{"formula": "low-density a-InGaZnO₄ model with ρ = 5.24 g·cm⁻³", "case": "O atom (bonded to 1 In, 1 Ga and 1 Zn; 3.38 Å from the defect) at interstitial H (charge -1; as H on metal; nearest metals In at 1.9 Å, In at 2.1 Å, Ga at 3.1 Å, Zn at 3.3 Å and Zn at 3.5 Å)", "xc": "LAK on r²SCAN geometries", "remark": "such values missed their lab check; a learned potential made the glass; usually not the lowest form at this charge", "¹⁷O quadrupole coupling C_Q (eQV_zz/h) [MHz]": 4.99}